{"compound": "rhombohedral Sc5Hf3O8", "space_group": "R-3m", "method": "r²SCAN", "volume [Å³ per atom]": 11.4}